{"compound": "free-standing (100) slab of polar orthorhombic (Pca21) HfO2 with 6 cation layers", "system": "polar axis c, 1×2 cell, bare, doped with 1 Mg for Hf and 1 O vacancy per 51 Å² cell, dopants in the outermost cation layer", "method": "r2SCAN on r2SCAN+rVV10 geometries", "remark": "not checked against measurements; the doped film is only metastable", "Mg incorporation energy from rock salt MgO with monoclinic HfO2 formed [eV per Mg]": 0.272, "change in vacuum-level offset upon doping (face nearer the dopants minus far face) [eV]": -0.01}